Simulation summary

| crystal | space group | case | functional | remark | result |
|---|---|---|---|---|---|
| clean tungsten (110) surface | - | reaction Hf(NMe2)4 → Hf(NMe2)3* + NMe2* (Hf(NMe2)4 = tetrakis(dimethylamido)hafnium) at a full inhibitor layer of diethyl sulfide (bound by Et2S → C2H5S* + C2H5*; 2.7 per nm²), less one molecule per cell,, 1.48 nm² supercell, gas pressure 10 Pa | transition-state theory on optB88-vdW//r2SCAN+rVV10 | not checked against measurements; from a constrained structure, not a true saddle; the inhibitors move aside, over an unknown barrier; the product can fall back, so it assumes a further step that takes 1 s; the top may be a constrained point on the way into the layer; with estimated vibrations | log10 of the net rate per site in s⁻¹ at 150 °C, ignoring competing reactions -13.0; log10 of the net rate per site in s⁻¹ at 250 °C, ignoring competing reactions -14.3; log10 of the net rate per site in s⁻¹ at 350 °C, ignoring competing reactions -15.1 |
| alpha-Al<sub>2</sub>O<sub>3</sub> | R-3c, no. 167 | interstitial C (C<sub>i</sub>), spin state with total moment 0 μB for defect charge +4 and 1 μB for defect charge +3, metastable form of the defect at charge +4 | HSE06 hybrid DFT | the same atoms are lower as another defect; an unsure charge correction | ΔQ (+4/+3) 1.79 amu^½ Å; largest shift in atomic position between the relaxed +4 and +3 charge states 0.28 Å |
| Al-terminated Al<sub>3</sub>Ti(110) with one Al atom in the surface plane replaced by W | - | - | rev-vdW-DF2 | this method missed its lab check on pure metals | reaction energy ΔE for host + W(s) → W-substituted host + Al(s) 2.53 eV; E<sub>segr</sub> from a like site at 5.4 Å depth to this site (negative if exothermic) 1.01 eV |
| the reactant complex of the gas-phase protolysis ScCl3 + N2H4 → Sc(NH2NH)Cl2 + HCl | - | singlet | ωB97X-D3(BJ) | - | entropy change from the isolated reactants at 298 K and 1 bar -149.3 J/(mol K); net charge of the first reactant fragment from Hirshfeld population analysis -0.31 e |
| β-Si<sub>3</sub>N<sub>4</sub> | - | vacancy–P complex (Vac<sub>N</sub>–P<sub>Si</sub>), charge -1, spin 1/2, on the N site with 3 Si at a mean 1.74 Å, about C1 symmetry, nucleus: P with 3 N at 1.74 to 1.78 Å, part of the defect and with the most spin | DD-PBE0 on HSE06 geometries | this charge is never the stable one; the isotropic part lacks core polarization | isotropic ³¹P hyperfine coupling constant -174 MHz; ³¹P dipolar HFC A<sub>dip</sub> (A∥ = A<sub>iso</sub> + 2A_dip) 50.2 MHz |
| gas-phase dissociative ionization e⁻ + Mo(NtBu)2Cl → Mo(NtBu)2⁺ + Cl + 2 e⁻ | - | - | B2GP-PLYP-D3(BJ)//ωB97X-D3(BJ) | not checked against measurements; spin-contaminated | 0 K thermochemical limit for the reaction 11.26 eV |
| polar orthorhombic (Pca21) ZrO2 with Sn on 12.5% of the cation sites | - | stress-free, one quasi-random Zr28Sn4O64 cell, single domain, axis 1 the long one and 3 along the polarization as counted from fluorite | r2SCAN+rVV10 | not checked against measurements | piezoelectric modulus e<sub>33</sub> -2.62 C m⁻²; piezoelectric modulus e<sub>31</sub> -3.44 C m⁻²; piezoelectric modulus e<sub>32</sub> -2.50 C m⁻²; piezoelectric modulus e<sub>15</sub> -0.44 C m⁻²; piezoelectric modulus e<sub>24</sub> 0.47 C m⁻² |
| the gas-phase dissociative ionization e⁻ + CoOBr → CoO + Br⁺ + 2 e⁻ | - | - | B2GP-PLYP-D3(BJ)//ωB97X-D3(BJ) | not checked against measurements; spin-contaminated | 0 K thermochemical limit for the reaction 15.83 eV |
| reaction Ir(EtCp)(cod)* + O* → Ir(cyclo[C(CHCH3)CHCHCHCH])(cod)* + OH* on Ir(111) | - | cod: 1,5-cyclooctadiene | rev-vdW-DF2 | this method missed its lab check | barrier height from the separately adsorbed reactants 1.28 eV |
| P21/c monoclinic ZrO<sub>2</sub> with 6.25% Gd and 3.12% Ti cation-site substitution and 1.56% compensating O-site vacancies | - | zero stress, one Zr<sub>29</sub>Gd<sub>2</sub>TiO<sub>63</sub> special quasirandom structure (SQS) | r2SCAN meta-GGA | not checked against measurements | energy relative to the polar orthorhombic Pca2_1 phase -44.6 meV per formula unit |
| barium-doped Hf<sub>0.5</sub>Zr<sub>0.5</sub>O<sub>2</sub> in the polar Pca2_1 phase, Ba on 3.12% of cation sites with compensating V_O on 1.56% of O sites | - | single-domain (001) epitaxial film at +2% in-plane biaxial strain, single Zr<sub>16</sub>Hf<sub>15</sub>BaO<sub>63</sub> SQS, 1 ∥ long axis, 3 ∥ polarization defined relative to the fluorite phase | r2SCAN meta-GGA | not checked against measurements | effective piezoelectric coefficient d<sub>33</sub>,f of a clamped film along the film normal -6.84 pm/V |
| an isolated pair of neutral Mg and S atoms | - | lowest electronic state found, classical scattering by the repulsive part of the potential, by centre-of-mass energy | scalar-relativistic CCSD(T) | not checked against measurements | transport cross section at 100 eV 2.68 Å²; transport cross section at 300 eV 1.43 Å²; transport cross section at 1000 eV 0.664 Å²; transport cross section at 3000 eV 0.263 Å² |
| orthorhombic NiSi | Pnma, no. 62 | migration of the B interstitial, parallel to [100], where diffusion is fastest, B<sub>2</sub>H<sub>6</sub> and H<sub>2</sub> partial pressures of 1 bar each, dilute-solution approximation, ignoring compound formation | PBEsol + harmonic transition-state theory on rescaled r2SCAN geometries and vibrations | not checked against measurements; a lower path may have been missed | log10 permeability in atoms/(m·s) at 100 °C -10.6; log10 permeability in atoms/(m·s) at 400 °C 6.6; log10 permeability in atoms/(m·s) at 800 °C 14.6 |
| bixbyite In2O3 | Ia-3 | Li on In's site, charge 0, on the In site with 6 O at 2.13 to 2.23 Å, atom: O with 1 O at 1.51 Å, 1 Li at 2.10 Å and 2 In at 2.32 to 2.36 Å, 2.1 Å from the defect | r2SCAN meta-GGA | - | ground-state q<sub>Bader</sub>(O) -0.74 e; Bader charge difference Δq of O (defective minus pristine crystal) 0.55 e |
| Si(100)-p(2×2) (clean, buckled dimers) | - | O atom (bonded to C and Si, and to Si of the surface) of intact adsorbed Si(OEt)4, adsorbed at a surface density of 0.85 × 10¹⁴ per cm² | PBEsol ΔSCF on r2SCAN+rVV10 geometries | its lab check passed, but had no case like this; at best metastable, as a reacted form is lower | binding energy E<sub>b</sub> of the oxygen 1s level with respect to the vacuum level of the surface without adsorbates (calibrated to one measured line) 538.87 eV |
| non-crystalline In–Ga–Zn oxide with [In]:[Ga]:[Zn] = 1:2:1 | - | Zn atom (bonded to 4 O at 1.89 to 2.00 Å), defect-free, melt-quenched sample 2 | LAK on r2SCAN geometries | such values missed their lab check; a learned potential made the glass; the sign means little, as η is near 1 | ⁶⁷Zn quadrupolar coupling constant C_Q -12.1 MHz |